First-principles data

LaRuCo2 (C2/m, #12)
functional: r²SCAN+rVV10
net spin moment: 0.75 μB/atom

Sc2TiTe4 (Cmmm, #65), on the lattice of Sc2HfTe4
functional: HSE12
net spin moment: 0.26 μB/atom

V2Zn5Pt (C222, #21)
functional: v2-sregTM
net spin moment: 0.39 μB/atom

CoC2N2S2 (C2/m, #12), at 2 GPa
functional: HSEsol
net spin moment: 0.43 μB/atom

ScMnCo4 (F-43m, #216)
functional: HSE12s
net spin moment: 1.98 μB/atom

Mn2Rh2BiSb (P-4m2, #115)
functional: r²SCAN+rVV10
net spin moment: 1.25 μB/atom

L12 CrPd3
functional: OFR2
net spin moment: 0.00 μB/atom

YTiInGa (F-43m, #216), on the lattice of YScInGa
functional: SOGGA
net spin moment: 0.28 μB/atom

LaFeF6 (Fm-3m, #225), +1.6% biaxial strain in the (110) plane, other dimensions held
functional: CAM-B3LYP
net spin moment: 0.62 μB/atom

TiTa2V3N6 (P3m1, #156), on the lattice of TiTa2Nb3N6
functional: LDA
net spin moment: 0.00 μB/atom

MnZn2CoSe4 (P-42m), +1.5% uniaxial strain along [001]
functional: HSE03
net spin moment: 1.00 μB/atom

Co4MnNi3B4 (Amm2, #38)
functional: GGA-PBEsol
net spin moment: 0.49 μB/atom

Co2NiGa (F-43m, #216)
functional: r²SCAN+rVV10
net spin moment: 0.99 μB/atom

CaMnF6 (R-3, #148), +1.5% biaxial strain in the (0001) plane
functional: r²SCAN+rVV10
remark: doubtful: it relaxed to a cell whose proportions differ from the given one's by over 8%
net spin moment: 0.38 μB/atom

Sc2MnRu2Sn (P-3m1)
functional: r²SCAN+rVV10
net spin moment: 0.49 μB/atom

Ti2NiGa (P4/mmm, #123), on the lattice of Sc2NiGa
functional: r²SCAN+rVV10
net spin moment: 0.57 μB/atom